hydroxylated α-cristobalite SiO2(101) (single silanols, 4.9 OH/nm²), C atom (in C4H12NSi; bonded to 3 H and Si; one of 2 alike) of the adsorbed product of the step O-H* + SiMe2(NMe2)2 → O-SiMe2(NMe2)* + HNMe2, coverage 0.61 per nm² / r²SCAN ΔSCF on r²SCAN+rVV10 geometries (remark: its lab check passed, but had no case like this; the product may have lower forms) / EB(C 1s) (adsorbate-free surface E_vac = 0, calibrated to one experimental line): 290.07 eV